Computed values

## TiGaAl in P-6m2, No. 187
r2SCAN results
DOS near EF (about ±0.2 eV): 0.816 states/eV per atom
avg. Fermi velocity vF: 3.001 10⁵ m/s
unscreened plasma energy averaged over polarisation directions: 4.112 eV
Drude plasma frequency for light polarized in the basal plane: 3.514 eV
c-axis unscreened plasma energy: 5.103 eV
ρ × λ (directional average): 11.76 10⁻¹⁶ Ω m²

## IrAlO4 in Cmmm, No. 65
rSCAN results
DOS near EF (about ±0.2 eV): 0.401 states/eV per atom

## YTiIrZn in F-43m, No. 216
r2SCAN-L results
DOS near EF (about ±0.2 eV): 0.742 states/eV per atom
avg. Fermi velocity vF: 2.738 10⁵ m/s

## Ta4GaC2As in P-6m2
PBEsol results
DOS near EF (about ±0.2 eV): 0.313 states/eV per atom
Voigt–Reuss–Hill shear modulus: 125.2 GPa
Young's modulus (Voigt–Reuss–Hill average): 315.9 GPa
single-crystal elastic constant C11: 356.2 GPa
single-crystal elastic constant C12: 115.2 GPa
single-crystal elastic constant C13: 179.0 GPa

## ordered ZrTa0.5Nb0.5Ge in P-4m2, No. 115
MS1 results
DOS near EF (about ±0.2 eV): 0.390 states/eV per atom

## delafossite PtCoO2, +1.5% shear strain between [1-100] and [11-20]
BEEF-vdW results
DOS near EF (about ±0.2 eV): 0.223 states/eV per atom
avg. Fermi velocity vF: 4.832 10⁵ m/s
total energy per atom referenced to zero strain: 0.645 meV atom⁻¹
τ_shear: 1.315 GPa

## In2GaAs2Sb in P-3m1, No. 164, +2.25% shear strain between [0001] and [1-100]
r2SCAN results
DOS near EF (about ±0.2 eV): 0.427 states/eV per atom
total energy per atom referenced to zero strain: 1.502 meV atom⁻¹
τ_shear: 0.856 GPa

## Ta2MoIr in Fm-3m, No. 225, on the lattice of Ta2NbIr
WC results
DOS near EF (about ±0.2 eV): 0.767 states/eV per atom
avg. Fermi velocity vF: 4.141 10⁵ m/s

## RuN2 in Pnnm, at 3 GPa
PBEsol results
DOS near EF (about ±0.2 eV): 0.368 states/eV per atom

## Mg2ZnTe3 in P-3m1, No. 164
WC results
DOS near EF (about ±0.2 eV): 0.257 states/eV per atom

## ZrPtGa in P6_3/mmc, No. 194
PBEsol results
DOS near EF (about ±0.2 eV): 0.545 states/eV per atom

## CrRh in Pmma, No. 51, at 6 GPa
MS-B86bl results
DOS near EF (about ±0.2 eV): 0.975 states/eV per atom
avg. Fermi velocity vF: 3.640 10⁵ m/s

## Mn2CoGa in F-43m, No. 216, +2.4% biaxial strain in the (001) plane
PBEsol results
remark: doubtful
DOS near EF (about ±0.2 eV): 0.320 states/eV per atom
avg. Fermi velocity vF: 1.702 10⁵ m/s
spin polarisation in the vicinity of the Fermi level: 71.79 %
maximum local spin moment: 2.673 Bohr magnetons
total energy per atom referenced to zero strain: 9.382 meV atom⁻¹
mean biaxial stress (tension positive): 5.522 GPa

## NaAlSi in P4/nmm, No. 129
WC results
DOS near EF (about ±0.2 eV): 0.157 states/eV per atom

## Ni4BP in P4/mmm, No. 123
mBEEF results
DOS near EF (about ±0.2 eV): 0.452 states/eV per atom

## ZnZrNi2 in P4/mmm, No. 123, on the lattice of MgZrNi2
LDA results
DOS near EF (about ±0.2 eV): 0.762 states/eV per atom
avg. Fermi velocity vF: 3.401 10⁵ m/s